Zn2In3 (P63/mmc), neutral In antisite on the Zn site (InZn), 30-atom cell, Zn-rich; DFT-HSE06 (remark: doubtful: it includes the strain energy of another functional's geometry); formation enthalpy: 0.16 eV
Ga4Al3P3As4 (Cm), neutral As-on-Al antisite (next to 1 As and 3 P), 28-atom cell, from the pure elements; PET-OMat-S (machine-learned potential); formation enthalpy: 2.47 eV
Ba2Al (I4/mmm), neutral native Ba interstitial (Ba_i), 27-atom cell, Al-rich; DFT-r2SCAN; formation enthalpy: 1.08 eV
Au6ZnGa (C2/m), neutral Zn vacancy (VZn), 32-atom cell, from the pure elements; DFT-HSE06 (remark: doubtful: it includes the strain energy of another functional's geometry); formation enthalpy: 0.34 eV
ZrZnInAl (Pmmm), neutral In antisite on the Al site (InAl), 32-atom cell, from the pure elements; BEEF-vdW (remark: doubtful: it includes the strain energy of another functional's geometry); formation enthalpy: 0.59 eV
Ca2AuCu3Ge4 (P-4m2), neutral Ca vacancy (VCa), 30-atom cell, from the pure elements; DFT-r2SCAN; formation enthalpy: 3.66 eV
Ca2CdI6 (P-31m), neutral Ca vacancy (VCa), 27-atom cell, from the pure elements; r2SCAN+D3(BJ); formation enthalpy: 7.17 eV
ordered AlP0.875As0.125 (Pm), neutral H in an interstitial position (H_i), 32-atom cell, from the pure elements; DFT-HSE06 (remark: doubtful: it includes the strain energy of another functional's geometry); formation enthalpy: 2.38 eV
LaCu3Ga4 (P4/mmm), neutral Cu vacancy (VCu) (5-fold site), 32-atom cell, from the pure elements; DFT-r2SCAN; formation enthalpy: 0.85 eV
B2PAs (Cm), neutral As antisite on the P site (AsP), under +1.2% of biaxial strain in the (10-10) plane ({211} on the underlying cubic axes), 36-atom cell, from the pure elements; DFT (LDA) (remark: doubtful: it includes the strain energy of another functional's geometry); formation enthalpy: 0.70 eV
ordered Ga0.5Al0.5P0.125As0.875 (R3), neutral Ga vacancy (VGa) (site 1 of 2), 32-atom cell, from the pure elements; DFT-PBEsol; formation enthalpy: 2.68 eV
ordered Cd0.875Hg0.125S0.875Se0.125 (R3m), neutral Cu in an interstitial position (Cu_i), 48-atom cell, from the pure elements; DFT (LDA) (remark: doubtful: it includes the strain energy of another functional's geometry); formation enthalpy: 1.24 eV